DFT results

With r2SCAN, we obtain for Al2TeO6 [P321, trigonal] a depth of the in-gap state of the self-trapped hole of 1.92 eV and a self-trapping energy of the hole polaron of 0.75 eV.

With r2SCAN, we obtain for Li7TaO6 [R3, rhombohedral] a depth of the in-gap state of the self-trapped hole of 2.44 eV and a self-trapping energy of the hole polaron of 0.92 eV.

With r²SCAN+rVV10, we obtain for CsKIn2F6 [Pmn21] a depth of the in-gap state of the self-trapped hole of 3.21 eV and a self-trapping energy of the hole polaron of 1.49 eV.

Calculations on Ba8O(O2)7 [C2/m] with r2SCAN yield a depth of the in-gap state of the self-trapped hole of 2.12 eV, a self-trapping energy of the hole polaron of 0.87 eV and an O-site self-trapped hole (STH) level above the valence band edge of 2.12 eV.

Calculations on RbNaGe2O5 [Pna21, orthorhombic] with r2SCAN yield a depth of the in-gap state of the self-trapped hole of 2.27 eV and a self-trapping energy of the hole polaron of 1.00 eV.

Calculations on Cs2WO(O2)F4 [P1, triclinic] with r²SCAN+rVV10 yield a depth of the in-gap state of the self-trapped hole of 2.93 eV and a self-trapping energy of the hole polaron of 1.37 eV.

Calculations on SiO2 [Pm-3m, cubic] with r2SCAN yield a depth of the in-gap state of the self-trapped hole of 2.00 eV and a self-trapping energy of the hole polaron of 0.70 eV.

With r2SCAN, we obtain for Al3F11 [C2/c, monoclinic] a depth of the in-gap state of the self-trapped hole of 1.89 eV and a self-trapping energy of the hole polaron of 0.87 eV.

With r2SCAN, we obtain for triclinic WO3 [P-1, triclinic] a depth of the in-gap state of the self-trapped hole of 1.05 eV and a self-trapping energy of the hole polaron of 0.35 eV.

Calculations on CuMgBeAlS4 [I-4, tetragonal] with r2SCAN yield a depth of the in-gap state of the self-trapped hole of 0.37 eV and a self-trapping energy of the hole polaron of 0.13 eV.

With r2SCAN, we obtain for Ba2Nb2TeO10 [Pbca, orthorhombic] a depth of the in-gap state of the self-trapped hole of 2.08 eV and a self-trapping energy of the hole polaron of 0.75 eV.

With r2SCAN, we obtain for La4Bi2O9 [P1, triclinic] a depth of the in-gap state of the self-trapped hole of 1.76 eV, a self-trapping energy of the hole polaron of 0.76 eV and an O-site self-trapped hole (STH) level above the valence band edge of 1.76 eV.

Calculations on perovskite CaSnO3 with r2SCAN yield a depth of the in-gap state of the self-trapped hole of 1.68 eV and a self-trapping energy of the hole polaron of 0.58 eV.

With r2SCAN, we obtain for MgAs2O6 [C2/c] a depth of the in-gap state of the self-trapped hole of 2.17 eV, a self-trapping energy of the hole polaron of 0.90 eV and an O-site self-trapped hole (STH) level above the valence band edge of 2.17 eV.

With r2SCAN, we obtain for ordered CsIn0.5Al0.5F3 [Fm-3m, cubic] a depth of the in-gap state of the self-trapped hole of 3.91 eV and a self-trapping energy of the hole polaron of 1.88 eV.

With r2SCAN, we obtain for Rb2(NO2)Br [Amm2] a depth of the in-gap state of the self-trapped hole of 3.28 eV and a self-trapping energy of the hole polaron of 1.54 eV.